H at the Mo/TiN coincidence phase boundary, (110) plane of Mo against the N-terminated (111) plane of TiN (Γ = 1/0.98 atoms/nm², 14:13 interface supercell, twisted by 0.8°, TiN lattice strained 0.2% and -2.7%) was studied in DFT (r2SCAN) (remark: not checked against measurements; an idealized interface, with no sites tried inside the TiN; the fracture surfaces are metastable), where its ΔEFS of an interstitial solute, bulk Mo site to Mo fracture surface (negative if bound) equals -1.57 eV.
Within DFT (r2SCAN), H impurity at the Σ9 (221)[1-10] symmetric tilt grain boundary in body-centered cubic Mo (solute coverage of one atom per 0.89 nm²) (remark: not checked against measurements) is found to have an E(solute at its most stable site on either fracture surface) − E(solute on an interstitial site in bulk Mo) of -1.45 eV.